Formula & Space group & Method & Volume per atom [Å³ per atom] \\
\hline
KTlBaCl$_{6}$ & P$\bar{3}$1c, #163 & r2SCAN+rVV10 & 32.4 \\